Computed values

Within r2SCAN+SOC, a neutral Sn monovacancy (VSn) in Cu3Sn [P63/mmc, #194] (24-site supercell, μ_Cu at the Cu-rich limit) (remark: doubtful: it includes the strain energy of another functional's geometry) is found to have a ΔEf of 1.66 eV. The (010) surface of InGaAsP [Pmc21] (7.2 Å film) was studied in PBE, where its ionization energy equals 4.86 eV. Within PBE+D3(BJ), a 2D sheet of Bi2Te2Se [R3m, #160] (1L) is found to have an energy of cleavage of 0.46 J/m^2. Within r2SCAN, a (0001) film of Ru (about 13 Å thick, with Pt for the outermost Ru) is found to have an electronic density of states near the Fermi level (within about 0.2 eV) of 0.915 states/eV per atom. Within PBE, a (100)-oriented surface of Si3CGe2 [Imm2, #44] (5.4 Å thick) is found to have a work function φ of 4.82 eV. Within PET-OMat-S (machine-learned potential), the neutral N self-interstitial (N_i) in YSc2InN4 [I-4m2, #119] (relative to the pure elements, supercell of 32 atoms) is found to have a ΔEf of 2.46 eV. Within LDA, the (010) surface of BiSbSTe2 [C2/m] (8.4 Å film) is found to have an electron affinity χ of 4.29 eV. A (110)-oriented surface of zinc-blende AlAs [F-43m, #216] (16.2 Å thick) was studied in WC (remark: doubtful: it includes the strain energy of another functional's geometry), where its specific surface energy equals 0.80 J/m^2. Within PET-OMat-S (machine-learned potential), a neutral Se monovacancy (VSe) in a sheet of Hf3S4Se2 (relative to the pure elements, supercell of 27 atoms) is found to have a ΔEf of 2.96 eV. Within PBE, a (0001)-cut slab of ReFe3 (~10 Å thick ({0001} of the parent hexagonal lattice)) (remark: doubtful) is found to have an electronic density of states near the Fermi level (within about 0.2 eV) of 1.319 states/eV per atom. Within PBE+D3, the (10-10) surface of LiC6 [P6/mmm] (3.7 Å film) (remark: doubtful: it includes the strain energy of another functional's geometry) is found to have a specific surface energy of 3.81 J/m^2. A (110)-oriented surface of CuZnSn [Fmmm, #69] (6.8 Å thick) was studied in PBE, where its work function φ equals 3.91 eV.